Q: What does r²SCAN give for IrGaO4 [P21/c]?
A: The d ln μ/d ln V of the magnetic moment μ is 1.78 and the bulk modulus B is 232 GPa.

Q: What does r²SCAN give for Al3PtZr2 [R-3m]?
A: The d ln μ/d ln V of the magnetic moment μ is 2.32 and the bulk modulus B is 146 GPa.

Task: estimate the r²SCAN result for LaMnPt2 [R-3m].
Answer: d ln μ/d ln V of the magnetic moment μ 0.24 and bulk modulus B 103 GPa

Q: What does r²SCAN give for Zr2VSe4 [C2/m]?
A: The d ln μ/d ln V of the magnetic moment μ is 1.03 and the bulk modulus B is 70.2 GPa.

Task: estimate the r2SCAN+rVV10 result for La3MnBi5 [P63/mcm].
Answer: d ln μ/d ln V of the magnetic moment μ 0.42 and bulk modulus B 55.9 GPa

Q: What does r²SCAN give for Mg4CuO5 [I4/mmm]?
A: The d ln μ/d ln V of the magnetic moment μ is 0.11 and the bulk modulus B is 172 GPa.

Q: What does r²SCAN give for Zn4Ag2Ti [Cmmm]?
A: The d ln μ/d ln V of the magnetic moment μ is 0.82 and the bulk modulus B is 102 GPa.

Task: estimate the r²SCAN result for Ga8Ba3 [Immm].
Answer: d ln μ/d ln V of the magnetic moment μ -1.77 and bulk modulus B 43.7 GPa

Task: estimate the r²SCAN result for RuMnCrGe [F-43m].
Answer: d ln μ/d ln V of the magnetic moment μ 1.10 and bulk modulus B 163 GPa

Task: estimate the r²SCAN result for IrCo2 [Cmcm].
Answer: d ln μ/d ln V of the magnetic moment μ 1.03 and bulk modulus B 246 GPa

Q: What does r²SCAN give for Al12Mn5Eu2 [R-3m]?
A: The d ln μ/d ln V of the magnetic moment μ is 0.56 and the bulk modulus B is 80.7 GPa.

Q: What does r²SCAN give for Ni6Mg2B [Fm-3m]?
A: The d ln μ/d ln V of the magnetic moment μ is 0.71 and the bulk modulus B is 166 GPa.

Q: What does r²SCAN give for AlCoY [Pnma]?
A: The d ln μ/d ln V of the magnetic moment μ is 4.93 and the bulk modulus B is 82.6 GPa.

Task: estimate the r²SCAN result for Ag3ZrMg2 [P4/mmm].
Answer: d ln μ/d ln V of the magnetic moment μ 0.26 and bulk modulus B 81.1 GPa

Q: What does r²SCAN give for MnTbB4 [Pbam] (remark: 4f moments left out)?
A: The d ln μ/d ln V of the magnetic moment μ is 2.45 and the bulk modulus B is 186 GPa.

Q: What does r2SCAN+rVV10 give for Eu4As2O [I4/mmm]?
A: The d ln μ/d ln V of the magnetic moment μ is 0.01 and the bulk modulus B is 58.9 GPa.